{"formula": "HgSnZn2Te4", "sg": "I-4, No. 82", "xc": "BEEF-vdW", "V/N [Å3/atom]": 36}